Computed values

| Formula | Space group | System | Theory | Volume per atom [Å³/atom] |
|---|---|---|---|---|
| LiNa₅S₆ | Amm2 | +1.6% biaxial strain in the (010) plane | PET-MAD-S 1.6 (machine-learned potential) | 21.9 |
| Al₂Nb₃Ti₃C₄ | P3̄m1 | +1% biaxial strain in the (0001) plane | rSCAN | 13.3 |